Calculated properties

formula  symmetry  case  functional  remark  result
Sb3S4  P63/m, hexagonal  -  r2SCAN  -  electronic DOS in a window of about ±0.4 eV centered on the Fermi energy 0.381 states/eV per atom
BaMgAu2Zn  F222, orthorhombic  ordered, space group F222  BEEF-vdW  -  electronic DOS in a window of about ±0.4 eV centered on the Fermi energy 0.463 states/eV per atom
V6NiP  P3, trigonal  -  HISS  -  electronic DOS in a window of about ±0.4 eV centered on the Fermi energy 0.636 states/eV per atom
Ag12In3Bi  Im-3m, cubic  -  MS1  doubtful: the k-mesh, or the interpolation on it, may be too coarse  electronic DOS in a window of about ±0.4 eV centered on the Fermi energy 0.298 states/eV per atom
Mo2CrRuN4  P-3m1  P-3m1 order with 18% unlike pairs  HSE06  -  electronic DOS in a window of about ±0.4 eV centered on the Fermi energy 0.441 states/eV per atom
Zr2ScFe2Cu  I4mm, tetragonal  (110)-plane biaxial strain: +3.6%, cell clamped out of plane  PBEsol  -  electronic DOS in a window of about ±0.4 eV centered on the Fermi energy 0.798 states/eV per atom; elastic strain energy 36.47 meV/atom; mean in-plane stress σ∥ (positive = tensile) 9.905 GPa
MnRu2Ga  R-3m, rhombohedral  under biaxial strain of -1.5% in the (10-10) plane  HSE12s  -  electronic DOS in a window of about ±0.4 eV centered on the Fermi energy 0.476 states/eV per atom; spin polarisation in the vicinity of the Fermi level -3.21 %; maximum atom-resolved spin moment 4.027 μB
Cu4Al  P213, cubic  -  LDA  doubtful  electronic DOS in a window of about ±0.4 eV centered on the Fermi energy 0.308 states/eV per atom
AgInTe2  Pmn21, orthorhombic  -  r2SCAN-L  -  electronic DOS in a window of about ±0.4 eV centered on the Fermi energy 0.084 states/eV per atom
MnCoC2  Amm2, orthorhombic  under an applied pressure of 6 GPa  SCAN  -  electronic DOS in a window of about ±0.4 eV centered on the Fermi energy 0.418 states/eV per atom
BiSb3S3  R-3m, rhombohedral  under biaxial strain of -1% in the (0001) plane  HSE06+D3(BJ)  -  electronic DOS in a window of about ±0.4 eV centered on the Fermi energy 0.070 states/eV per atom
Fe2Co2Cu5Au3  Cm  on the lattice of Fe2Co2Ni5Au3  HSE06  -  electronic DOS in a window of about ±0.4 eV centered on the Fermi energy 0.281 states/eV per atom; spin polarisation in the vicinity of the Fermi level -25.23 %; maximum atom-resolved spin moment 3.276 μB